| crystal | system | method | remark | Sc segregation energy relative to the central layer of the film, negative for favorable segregation [eV per Sc] |
|---|---|---|---|---|
| slab model of the monoclinic Hf0.5Zr0.5O2 (-111) surface (P21/c, free-standing, 6 cation layers) | alternating Hf and Zr planes, bare slab, 2 Sc replacing Hf plus 1 O vacancy per 44 Å² in-plane cell, dopants one cation layer below the surface | one-shot HSE06 on r²SCAN+rVV10 orbitals and geometries | the same calculation in r2SCAN+rVV10 missed its lab check; includes a move of the O vacancy to the surface | -0.283 |
| unsupported 6-cation-layer (100) slab cleaved from ferroelectric o-HfO2 (Pca21) | scandium substituted for hafnium in the second cation layer, 2 Sc and 1 oxygen vacancy per 51 Å² (1×2) cell, bare surfaces, polar axis along c | LDA on r²SCAN+rVV10 geometries | the same calculation in r2SCAN+rVV10 missed its lab check; the doped film is only metastable with the dopants in the middle; includes a rearrangement of a face with the dopants in the middle | -0.153 |
| a free-standing (110) film of 6 cation layers cut from rutile (P42/mnm) GeO2 | 2×1 cell, bare, doped with 2 Sc for Ge and 1 O vacancy per 36 Å² cell, dopants in the second cation layer | one-shot HSE06 on r²SCAN+rVV10 orbitals and geometries | the same calculation in r2SCAN+rVV10 missed its lab check | -0.277 |
| t-ZrO2 (101) slab in vacuum (P42/nmc, 6 cation layers) | indexed using lattice constants 3.6 × 3.6 × 5.2 Å, uncoated, 1 V_O and 2 Zr-site Sc per lateral cell of 45 Å², dopants confined to the outermost cation plane | LDA on r²SCAN+rVV10 geometries | the same calculation in r2SCAN+rVV10 missed its lab check; the doped film is only metastable with the dopants in the middle; includes a rearrangement of a face with the dopants in the middle | -0.482 |